First-principles data

| Compound | Symmetry | System | Method | Remark | Result |
|---|---|---|---|---|---|
| clean (100) surface of copper | - | surface Cu atom (bonded to 8 Cu, and to N of the adsorbate; 0.1 Å above the adsorbate-free surface's top heavy atom; one of 4 alike) beside intact adsorbed NO, adsorbed at a surface density of 0.99 × 10¹⁴ per cm² | r2SCAN on r2SCAN+rVV10 geometries | - | Bader charge of Cu (ground state) 0.16 e; Bader charge of Cu (with the core hole, counting its charge) 0.61 e |
| amorphous In-Ga-Zn oxide (In:Ga:Zn = 1:3:6) | - | H atom (neighbours Ga at 1.62 Å (which has 3 O), Zn at 1.72 Å (3 O); nearest O at 2.64 and 2.65 Å) at an O vacancy holding two H (charge +2; as one H on metal and a hydroxyl; the missing O was bonded to 1 Ga and 3 Zn; nearest metals Ga at 1.6 Å, Zn at 2.1 Å, Zn at 2.1 Å, Zn at 2.6 Å and In at 3.4 Å) | HSE06 on r2SCAN geometries | such values missed their lab check, which had only other elements; a learned potential made the glass | quadrupole coupling C_Q of ²H 0.073 MHz; field-gradient asymmetry η 0.38 |
| NbCl5(ads) → NbCl4(ads) + Cl(ads) on NbSi2(10-12) (Si termination, Si precoverage 13.7 nm⁻²) | - | periodic surface cell of 1.53 square nanometres | optB88-vdW//rev-vdW-DF2 | the same calculation in rev-vdW-DF2 missed its lab check on clean surfaces' barriers; a ligand has nearly left the adsorbed molecule; the layer has a lower arrangement that the search missed; the surface itself rearranges | activation barrier from the adsorbed reactant 0.06 eV |
| monoclinic HfO2 | P21/c | Si on Hf's site next to W on Hf's site, charge -2, spin 1, about C1 symmetry, nucleus: O with 1 Si at 1.67 Å and 2 Hf at 2.11 to 2.19 Å, 4.43 Å from the atom with the most spin | HSE06 | may be spin-contaminated | net p spin on the atom (in its PAW sphere) -0.036 electrons |
| alpha-quartz SiO2 | P3_221, trigonal | complex formed by Si-site Mg and a missing O atom, net magnetization 0 μB (q = 0), 1 μB (q = -1), metastable geometry for q = 0 | HSE06 | it has rearranged away from the named sites; one vibration describes it poorly; such values missed their lab check | Huang Rhys factor (charge 0, from the geometry of charge -1) 83; effective phonon energy (charge 0, along the 0/-1 configuration coordinate) 25 meV; Huang Rhys factor (charge -1, from the geometry of charge 0) 78; effective phonon energy (charge -1, along the 0/-1 configuration coordinate) 34 meV; emission width at 0 K (hole capture at charge -1) 0.64 eV |
| bixbyite In2O3 | - | In-site Gd, In(C2) site, q = 0 | HSE06 | - | distance from Gd to O (the 2 nearest O) 2.22 Å; stretching force constant between Gd and O (the 2 nearest O) 6.0 eV/Å²; distance from Gd to O (the 3rd to 4th nearest O) 2.26 Å; stretching force constant between Gd and O (the 3rd to 4th nearest O) 5.1 eV/Å²; distance from Gd to O (the 5th to 6th nearest O) 2.31 Å; stretching force constant between Gd and O (the 5th to 6th nearest O) 3.4 eV/Å² |
| interstitial H in amorphous Sn-Zn-O with an Sn/Zn atomic ratio of 1/1 | - | mean over O[3Sn+1Zn] environments | r²SCAN | a learned potential made the glass; not checked against measurements | energy relative to the average O site (charge +1) 0.26 eV |
| reaction Ru(MeCp)2* → Ru(cyclo[C(CH2)CHCHCHCH])(MeCp)* + H* on Ru(0001) | - | - | harmonic transition-state theory on optB88-vdW//rev-vdW-DF2 | the same calculation in rev-vdW-DF2 missed its lab check on barriers; an adsorbate's ring lies on the surface, and has nearly left its metal | log10 of the backward rate constant in s⁻¹ (300 °C, per site at unit coverages) -6.8 |
| monoclinic ZrO2 | P21/c | Sc on Zr's site next to a vacancy of O, charge 0, spin 1/2, on the O site with 3 Zr at a mean 2.09 Å, about C1 symmetry, nucleus: O with 4 Zr at 2.11 to 2.28 Å, 4.97 Å from the atom with the most spin | DD-PBE0 on HSE06 geometries | the sign means little, as η is near 1 | quadrupole coupling eQVzz/h of ¹⁷O -0.69 MHz |
| CH3CH2I(ads) → CH2CH2I(ads) + H(ads) on acetylacetonate-covered Mo(110) (2.3 ligands/nm²) | - | 1.75 nm² cell, acac: acetylacetonate | harmonic transition-state theory on optB88-vdW//rev-vdW-DF2 | the same calculation in rev-vdW-DF2 missed its lab check on clean surfaces' barriers; the layer has a lower arrangement that the search missed; the path may rise further; any barrier to entering the layer is left out; only an estimate, as no saddle converged; may be too fast, as any rise to the separated fragments isn't counted; a reactant or product has no intact minimum; further bonds break past the saddle | log10 of the reaction probability per collision from the gas (300 °C, if the layer doesn't block it) -0.2 |
| tetragonal PbTiO3 | P4mm | Rh on Ti's site | r2SCAN with HSE06 band edges | less sure for a partly filled d or f shell; the host's gap is unsure | transition level above valence band (+1/0) 0.61 eV; transition level below conduction band (+1/0) 2.45 eV; transition level above valence band (0/-1) 0.93 eV; transition level below conduction band (0/-1) 2.13 eV |
| rearranged form of bare C54-TiSi2(001), after adsorbing 3.8 N per nm² | - | reaction N(g) → N(surface), in-plane supercell area: 1.57 nm2 | rev-vdW-DF2//r2SCAN+rVV10 | not checked against measurements; a rebuilt layer, which a real surface needn't reach | mean reaction energy (from zero up to this coverage) -6.71 eV |
| amorphous mixed oxide of indium, gallium and zinc in the atomic proportions 5:1:6 | - | In atom (bonded to 6 O; to 5 O without the defect; 3.78 Å from the defect) at an O vacancy with one H 2.5 Å away (charge -1; as H on metal; the missing O was bonded to 3 In; the metals nearest to the vacant site are In at 1.9 Å, In at 2.2 Å, In at 2.4 Å, In at 2.5 Å and Ga at 3.6 Å) | r²SCAN | not checked against measurements; a learned potential made the glass; it may ionize in a larger cell; metals trap two of the electrons, and in HSE06 such forms are almost never as stable as charge +1; includes a lasting rearrangement of the glass; without the cell's charged background, about 0.2 eV higher per unit of positive charge; with the core hole its sign may differ | initial-state In 1s binding-energy shift (relative to its element's mean in the defect-free film) -0.50 eV; initial-state In 1s binding-energy shift (relative to the same atom without the defect) -0.60 eV |
| β-Si3N4(0001) with 6.0 NH2 and 6.0 NH per nm² | - | reaction N-H* + Sn(iPr)(NMe2)3 → N-Sn(iPr)(NMe2)2* + HNMe2 (first ligand exchange), 1.50 nm² cell | transition-state theory on r2SCAN+rVV10 | this method missed its lab check on barriers | log10 of the rate constant of crossing the barrier in s⁻¹ (from the adsorbed state, 100 °C) -0.9; log10 of the rate constant of crossing the barrier in s⁻¹ (from the adsorbed state, 200 °C) 1.9; log10 of the rate constant of crossing the barrier in s⁻¹ (from the adsorbed state, 300 °C) 3.8; log10 of the rate constant of crossing the barrier in s⁻¹ (from the adsorbed state, 400 °C) 5.1 |
| bare rutile TiO2(110) | - | ordered monolayer of the carboxylic acid C13H23F3O2 (R-COOH → RCOO* + H*, R = 12,12,12-trifluorododecyl, H* on a surface anion), 2.61 molecules per nm², 1 per cell | rev-vdW-DF2 | not checked against measurements; sensitive to the slab's thickness | reaction energy per molecule (from the uncoated surface and the gas, negative if favourable) -2.62 eV; reaction energy per area (from the uncoated surface and the gas, negative if favourable) -6.9 eV/nm² |
| H/Ge(100)-(2×1) (1 ML, one H per dimer atom) | - | N atom (in C8H24N4Ta; bonded to 2 C and Ta; N-C 1.45 Å, N-Ta 1.95 Å) of the adsorbed product of the step Ge-H* + Ta(NMe2)5 → Ge-Ta(NMe2)4* + HNMe2, adsorbed at a surface density of 0.78 × 10¹⁴ per cm² | r2SCAN ΔSCF on r2SCAN+rVV10 geometries | not checked against measurements; the product may have lower forms; less sure, as electrons probably drifted into a level that the hole pulls down | core-level N 1s binding-energy shift (relative to N bonded to 2 C and Ta in gaseous Ta(NMe2)5, a mean over 5 such atoms) 0.74 eV; final-state (screening) part of the N 1s shift (relative to N bonded to 2 C and Ta in gaseous Ta(NMe2)5, a mean over 5 such atoms) -1.44 eV |